With r²SCAN+D4, we obtain for the Ta₂Hf₄C₅(011̄8) surface [R3̄m] a work function Φ of 3.7 eV. With DFT-LDA, we obtain for the (11-20) surface of RbAuZn [P-3m1] a work function Φ of 3.1 eV. Calculations on the (111) surface of NaAgSe2 [C2/m] with r²SCAN+rVV10 yield a work function Φ of 4.9 eV. Calculations on the (111) surface of Zr5Pb2Te [Cmcm] with r²SCAN+rVV10 yield a work function Φ of 3.8 eV. Calculations on the (010) surface of IrZnGa [Fdd2] with r2SCAN meta-GGA yield a work function Φ of 4.8 eV. Calculations on the Ni₂CuO₄(100) surface [Fd3̄m] with r2SCAN meta-GGA yield a work function Φ of 5.3 eV. Calculations on the WTiO₄(010) surface [P2₁/c] with r²SCAN+rVV10 yield a work function Φ of 4.8 eV. Calculations on the (010) surface of ReRuOs [P21/m] with r2SCAN meta-GGA yield a work function Φ of 5.0 eV. Calculations on the Al₂CaSb₂(101̄1) surface [R3̄m] with r²SCAN+rVV10 yield a work function Φ of 3.8 eV. With r2SCAN meta-GGA, we obtain for the W₃Ge(221) surface [Pm3̄n] a work function Φ of 4.3 eV. Calculations on the Al₈Sc₃Ge(001) surface [C2/m] with r2SCAN meta-GGA yield a work function Φ of 4.3 eV. Calculations on the CuNiThSi₂(116) surface [I4̄m2] (no spin) with GGA-PBEsol yield a work function Φ of 3.8 eV. With r2SCAN meta-GGA, we obtain for the Bi₂InLa(110) surface [P2₁/m] a work function Φ of 3.7 eV. Calculations on the tetragonal chromium monoboride(110) surface (no spin) with GGA-PBEsol yield a work function Φ of 5.1 eV. Experiment gives CrB (Cmcm) a work function of 3.03 eV (298 K). Calculations on the AlBiSe₂(011̄8) surface [R3̄m] with r²SCAN+rVV10 yield a work function Φ of 4.9 eV. Calculations on the CdAg₄Ba(130) surface [Cmmm] with GGA-PBEsol yield a work function Φ of 3.5 eV. With r2SCAN meta-GGA, we obtain for the (310) surface of Zr8Re [C2/m] a work function Φ of 4.0 eV. Calculations on the (131) facet of dialuminum monoxide (Al₂O) [Fmmm] with r²SCAN+rVV10 yield a work function Φ of 4.0 eV. With r2SCAN meta-GGA, we obtain for the (10-14) surface of Ni3C [R-3c] (no spin) a work function Φ of 4.7 eV. Calculations on the (131) surface of WMo [Cmmm] with r2SCAN meta-GGA yield a work function Φ of 4.2 eV. Calculations on the RuZr₅Sb₃(213̄0) surface [P6₃/mcm] with r2SCAN meta-GGA yield a work function Φ of 3.9 eV. With r2SCAN meta-GGA, we obtain for the (10-17) surface of Hf3B2C2 [R-3m] a work function Φ of 4.0 eV. Calculations on the (211) surface of CaInSn2 [P4/mmm] with r2SCAN meta-GGA yield a work function Φ of 3.6 eV. Calculations on the Al₃Re₅(001) surface [P4/nmm] with r2SCAN meta-GGA yield a work function Φ of 2.7 eV. With r2SCAN meta-GGA, we obtain for the (201) surface of Ni3Rh8 [C2/m] a work function Φ of 4.8 eV. With r2SCAN meta-GGA, we obtain for the (112) surface of Pd5AgHg2 [P4/mmm] a work function Φ of 4.7 eV. With r2SCAN meta-GGA, we obtain for the RuTiSi(101) surface [Pnma] a work function Φ of 4.0 eV. Calculations on the Sb₂As(011̄2) surface [P3̄m1] with r²SCAN+rVV10 yield a work function Φ of 4.3 eV. Calculations on the C40 niobium disilicide(0001) surface [P6₂22] with r2SCAN meta-GGA yield a work function Φ of 4.0 eV. In the lab, NbSi2 (P6222) shows a work function of 4.18 eV (298 K). With r2SCAN meta-GGA, we obtain for the Hf₂CPo(0001) surface [P6₃/mmc] a work function Φ of 4.3 eV. Calculations on the TlSr₂(101̄0) surface [P6̄2m] with r2SCAN meta-GGA yield a work function Φ of 2.6 eV. Calculations on the InRh₂Sc(331) surface [Fm3̄m] with r2SCAN meta-GGA yield a work function Φ of 3.9 eV.